| formula | case | method | density of states within about 0.2 eV of the Fermi level [states/eV per atom] | spin polarisation near the Fermi level [%] | largest spin moment on one atom [μB] |
|---|---|---|---|---|---|
| Ga1 Hf2 Ni2 | slab model of the (101) surface, about 12 Å thick (on the ordered crystal's own axes), with Fe for the outermost Ni | GGA-PBEsol | 0.746 | -7.54 | 2.108 |